First-principles data

SiGe (F-43m) with Tl on 1.56% of the Si sites (3.7×10²⁰ cm⁻³), ordered alloy, periodic array of neutral dopants, at the undoped r2SCAN lattice, no spin-orbit coupling; r²SCAN (remark: not checked against measurements); position of the L conduction-band minimum relative to Ec before doping: 0.421 eV; L-valley energy shift with respect to the CB edge due to doping: -0.006 eV
bulk GaP (F-43m) in which 3.12% of the gallium sites are occupied by boron (impurity density 7.7×10²⁰ cm⁻³), periodic array of neutral dopants, at the undoped r2SCAN lattice, no spin-orbit coupling; HSE06 on r2SCAN geometries (remark: not checked against measurements); position of the L conduction-band minimum relative to Ec before doping: 0.240 eV; L-valley energy shift with respect to the CB edge due to doping: -0.033 eV; position of the Γ conduction-band minimum relative to Ec before doping: 0.508 eV; conduction valley shift (EΓ − Ec)_doped − (EΓ − Ec)_undoped: 0.020 eV
GaAs (F-43m) with Hf on 1.56% of the Ga sites (3.4×10²⁰ cm⁻³), periodic array of neutral dopants, at the undoped r2SCAN lattice, no spin-orbit coupling; TASK on r2SCAN geometries (remark: not checked against measurements); position of the L conduction-band minimum relative to Ec before doping: 0.338 eV; L-valley energy shift with respect to the CB edge due to doping: -0.014 eV
bulk SiGe (F-43m) in which O substitutes for 6.25% of the Si (N_O = 1.5×10²¹ cm⁻³), ordered alloy, periodic array of neutral dopants, at the undoped r2SCAN lattice, site symmetry mm2, no spin-orbit coupling; LAK on r2SCAN geometries (remark: not checked against measurements; the host is distorted throughout the cell; another form is close in energy, and other methods may prefer it); position of the L conduction-band minimum relative to Ec before doping: 0.451 eV
bulk GaAs (F-43m) in which Sn substitutes for 6.25% of the As (N_Sn = 1.4×10²¹ cm⁻³), periodic array of neutral dopants, at the undoped r2SCAN lattice, no spin-orbit coupling; HSE06 on r2SCAN geometries (remark: not checked against measurements); position of the L conduction-band minimum relative to Ec before doping: 0.414 eV; L-valley energy shift with respect to the CB edge due to doping: -0.047 eV
GaSb (F-43m) with C on 6.25% of the Sb sites (1.1×10²¹ cm⁻³), periodic array of neutral dopants, at the undoped r2SCAN+rVV10 lattice, no spin-orbit coupling; r²SCAN (remark: not checked against measurements); position of the L conduction-band minimum relative to Ec before doping: 0.195 eV; L-valley energy shift with respect to the CB edge due to doping: 0.354 eV; Δ-valley energy at 0.81 Γ–X relative to the CBM (undoped): 0.559 eV; energy shift upon doping of the conduction valley at 0.81 of the Γ–X distance, measured from the band edge: 0.418 eV
GaSb (F-43m) with Ca on 3.12% of the Ga sites (5.5×10²⁰ cm⁻³), periodic array of neutral dopants, at the undoped r2SCAN+rVV10 lattice, site symmetry 3m, no spin-orbit coupling; LAK on r2SCAN geometries (remark: not checked against measurements; another form is close in energy, and other methods may prefer it); position of the L conduction-band minimum relative to Ec before doping: 0.126 eV; L-valley energy shift with respect to the CB edge due to doping: -0.043 eV; Δ-valley energy at 0.81 Γ–X relative to the CBM (undoped): 0.455 eV; energy shift upon doping of the conduction valley at 0.81 of the Γ–X distance, measured from the band edge: -0.110 eV
bulk GaP (F-43m) in which 3.12% of the phosphorus sites are occupied by carbon (impurity density 7.7×10²⁰ cm⁻³), periodic array of neutral dopants, at the undoped r2SCAN lattice, no spin-orbit coupling; TASK on r2SCAN geometries (remark: not checked against measurements); position of the L conduction-band minimum relative to Ec before doping: 0.232 eV; L-valley energy shift with respect to the CB edge due to doping: -0.051 eV; position of the Γ conduction-band minimum relative to Ec before doping: 0.797 eV; conduction valley shift (EΓ − Ec)_doped − (EΓ − Ec)_undoped: -0.090 eV
bulk ZnTe (F-43m) in which 1.56% of the tellurium sites are occupied by arsenic (impurity density 2.8×10²⁰ cm⁻³), periodic array of neutral dopants, at the undoped r2SCAN+rVV10 lattice, no spin-orbit coupling; r²SCAN (remark: not checked against measurements); position of the L conduction-band minimum relative to Ec before doping: 0.355 eV; L-valley energy shift with respect to the CB edge due to doping: 0.009 eV
bulk GaAs (F-43m) in which 1.56% of the gallium sites are occupied by scandium (impurity density 3.4×10²⁰ cm⁻³), periodic array of neutral dopants, at the undoped r2SCAN lattice, no spin-orbit coupling; TASK on r2SCAN geometries (remark: not checked against measurements); position of the L conduction-band minimum relative to Ec before doping: 0.338 eV; L-valley energy shift with respect to the CB edge due to doping: -0.010 eV
bulk ZnTe (F-43m) in which 3.12% of the zinc sites are occupied by indium (impurity density 5.6×10²⁰ cm⁻³), periodic array of neutral dopants, at the undoped r2SCAN+rVV10 lattice, no spin-orbit coupling; LAK on r2SCAN geometries (remark: not checked against measurements); position of the L conduction-band minimum relative to Ec before doping: 0.255 eV
ZnTe (F-43m) with Li on 6.25% of the Zn sites (1.1×10²¹ cm⁻³), periodic array of neutral dopants, at the undoped r2SCAN+rVV10 lattice, no spin-orbit coupling; TASK on r2SCAN geometries (remark: not checked against measurements); position of the L conduction-band minimum relative to Ec before doping: 0.263 eV; L-valley energy shift with respect to the CB edge due to doping: -0.037 eV
SiGe (F-43m) with Be on 6.25% of the Si sites (1.5×10²¹ cm⁻³), ordered alloy, periodic array of neutral dopants, at the undoped r2SCAN lattice, no spin-orbit coupling; TASK on r2SCAN geometries (remark: not checked against measurements); position of the L conduction-band minimum relative to Ec before doping: 0.541 eV; L-valley energy shift with respect to the CB edge due to doping: 0.039 eV
bulk GaSb (F-43m) in which Ge substitutes for 6.25% of the Sb (N_Ge = 1.1×10²¹ cm⁻³), periodic array of neutral dopants, at the undoped r2SCAN+rVV10 lattice, no spin-orbit coupling; HSE06 on r2SCAN geometries (remark: not checked against measurements); position of the L conduction-band minimum relative to Ec before doping: 0.178 eV; L-valley energy shift with respect to the CB edge due to doping: 0.024 eV; Δ-valley energy at 0.81 Γ–X relative to the CBM (undoped): 0.527 eV; energy shift upon doping of the conduction valley at 0.81 of the Γ–X distance, measured from the band edge: 0.037 eV